r2SCAN+rVV10 predicts that La3PtCl3 in I4132 has a density of 5.63 g/cm³, an energy above competing phases of 15 meV/atom, a cohesive energy of 5.28 eV/atom and a states at Fermi level of 0.59 per eV per atom.
r2SCANh predicts that Y3AcBi8Ta4O28 in P2/m has a magnetic moment of 0.00 μB/atom.
r2SCAN+rVV10 gives Bi4Ge3O12 in I-43d a shear modulus of 47 GPa and a Young's modulus of 113 GPa.
r2SCAN predicts that Os7B3 in P63mc has a formation energy of 0.10 eV/atom.